Simulation summary

V2CuAl in P4/mmm, Ag substituting for Cu, 1 in 8 by BEEF-vdW => D(E) averaged from about 0.4 eV below to about 0.4 eV above EF 0.899 states/eV per atom
Co3Cu4 in Imm2 by DFT-PBEsol => B0 193 GPa
NaPoSe₂ in I4₁/amd by AM05 => D(E) averaged from about 0.2 eV below to about 0.2 eV above EF 0.224 states/eV per atom
Mg₆RhAg in I4/mmm, neutral Ag monovacancy, 72-atom cell, from the pure elements by DFT-r2SCAN => formation energy 0.41 eV
YB6 in Pm-3m by PBEsol+SOC => D(E) averaged from about 0.4 eV below to about 0.4 eV above EF 0.125 states/eV per atom
HfZr₅S₂Se₁₀ in P1 by HSE06+D3 => theoretical density 5.388 g/cm³, mean distance to the closest neighbouring atom 2.616 angstrom, lattice constant a 6.491 angstrom, lattice constant b 9.034 angstrom, lattice parameter c 9.039 angstrom, average distance d_avg from Zr to the 6 nearest atoms 2.661 angstrom
ZrSn₃S₅Te₃ in P3m1, Br-for-S substitution (site 1 of 5), 1 in 15 by rVV10 => ΔE_sub -0.44 eV
Sc₃Cu₄Si₄ in C2/m, Pb-for-Si substitution (3-fold site), 1 in 12 by DFT-r2SCAN => D(E) averaged from about 0.4 eV below to about 0.4 eV above EF 0.240 states/eV per atom
Ca₄PdIn in C2/c, (0 0 1) surface plane, 8.4 Å film by r2SCAN+SOC (remark: doubtful: it includes the strain energy of another functional's geometry) => γ_surf 0.69 J/m^2
LuNiAl₂ in Cmcm by v2-sregTM => computed band gap 0.00 eV
Zn₇S₂Se₅ in Cm, neutral Zn monovacancy (site 6 of 7), 42-atom cell by DFT-r2SCAN (remark: doubtful: the moment doesn't fit the electron count, so bands are partly filled on this k-mesh) => total magnetic moment per cell 0.868 μB, largest single-site spin moment (m_max) 0.126 μB
MgYZn in P31m, Cd-for-Mg substitution, 1 in 9 by vdW-DF3-opt2 => D(E) averaged from about 0.4 eV below to about 0.4 eV above EF 0.735 states/eV per atom